Simulation summary

At the a mean-field microkinetic model on rev-vdW-DF2 (worse than guessing on published processes) level, the thermal ALD cycle Co(Me-amd)2 → SiH$_{4}$ → H$_{2}$ for CoSi$_{2}$ on the Si-terminated (111) face of CoSi$_{2}$ (doses: 10 Pa for 2 s then 100 Pa for 10 s then 100 Pa for 10 s, with 5 s purges, Me-amd: N,N'-dimethylacetamidinate) (remark: this model missed its lab check; growth from the precursor alone may be false; the precursor already loosens a ligand as it lands; the model has no sink for the precursor's carbon, so any that stays limits growth; self-limited growth; the amount may depend on the film's assumed reach) shows a net GPC (Co, 300 °C) of 27 atoms/nm² and a net GPC (Si, 300 °C) of 53 atoms/nm².